Within BLYP, TaPt₂ [#71] is found to have a density of states within about 0.2 eV of the Fermi level of 0.537 states/eV per atom and a mean Fermi velocity of 6.056 10⁵ m/s.